DFT results

[r2SCAN+D3(BJ)] monoclinic CsZnAs (No. 12), Sn replacing As, 1 of 12 replaced (remark: doubtful): net spin magnetization integrated over the cell = 0.333 μ_B, maximum local spin moment = 0.066 μ_B
[r2SCAN meta-GGA] tetragonal FePt₉Cu₂ (No. 123), neutral Pt vacancy (site 1 of 4), supercell of 48 atoms (remark: not the ground state): avg. 1NN radial relaxation around the defect (+ outward, − inward) = -0.068 Å, largest displacement of a host atom = 0.078 Å
[r2SCAN+rVV10] orthorhombic Pd₂Ge₃ (No. 62), Co replacing Pd (6-fold site), 6.25% Co-doped: D(E) averaged from about 0.4 eV below to about 0.4 eV above E_F = 0.259 states/eV per atom
[HISS] (0 0 1)-oriented monoclinic BaTiS₄ surface (No. 15), 8.3 Å thick film: calculated band gap E_g = 2.74 eV
[DFT (PBEsol)] (101̄1)-oriented hexagonal ScFe₆Ge₆ surface (No. 191), 7.5 Å thick film (remark: not the ground state): D(E) averaged from about 0.2 eV below to about 0.2 eV above E_F = 0.873 states/eV per atom, spin polarization near E_F = -23.58 %, maximum local spin moment = 1.895 μ_B
[r2SCAN meta-GGA] trigonal CaMgPd₂Ga₂ (No. 164) (remark: doubtful): D(E) averaged from about 0.4 eV below to about 0.4 eV above E_F = 0.416 states/eV per atom
[HISS] (0 1 0)-oriented orthorhombic CsHO surface (No. 62), 8.6 Å thick film: EA = 0.68 eV
[PET-OMat-S (machine-learned potential)] tetragonal Ir (No. 139), substitutional As impurity, 1 of 36 replaced: substitutional energy = 1.27 eV